Within r2SCAN meta-GGA, Na$_2$Pb$_2$(SO$_4$)$_3$ in I2$_1$3 is found to have a density of 4.53 g/cm³, an energy above competing phases of 25 meV/atom and a cohesive energy of 4.37 eV/atom.
Ti22Ta2O49 in Pmm2 was studied in r2SCAN+U, where its net moment equals 0.0 μB per atom.
Ca$_4$NiAu$_3$ in Cm was studied in r2SCAN meta-GGA, where its calculated band gap equals 0.0 eV.
ordered W$_{0.25}$Mo$_{0.75}$N(110) surface in Cmc2$_1$ was studied in r2SCAN meta-GGA, where its surface energy equals 2.4 J/m².
Within r2SCAN meta-GGA, MnFeOsIr$_2$ in I4mm is found to have a shear modulus of 158 GPa and a Young's modulus of 385 GPa.
Ag$_2$SnF$_6$ in P$\bar{3}$1m was studied in HSE06 hybrid DFT, where its calculated band gap equals 3.1 eV.
MgZrN$_2$ in R3m was studied in r2SCAN meta-GGA, where its volume equals 12 Å³ per atom.
Within r2SCAN meta-GGA, CuZnSc2GaO6 in R3m is found to have an energy of formation of -2.6 eV per atom.
Within r2SCAN+rVV10, LaRuSi in P4/nmm is found to have a net moment of 0.0 μB per atom.
Within r2SCAN+rVV10, AgNb3F18 in P-1 (no spin) is found to have an energy of formation of -2.9 eV per atom.
Within r2SCAN meta-GGA, Pb$_2$WO$_5$ in C2/m is found to have a density of 7.98 g/cm³, an energy above competing phases of 5 meV/atom and a cohesive energy of 5.35 eV/atom.
Within r2SCAN meta-GGA, Cs$_3$Bi$_2$(PO$_4$)$_3$ in C2/c is found to have a bulk modulus of 37 GPa.